{"formula": "LaVI5O16", "sg": "P21/c", "xc": "r2SCAN, corrected for spin-orbit coupling", "enthalpy of formation [eV atom⁻¹]": -1.02}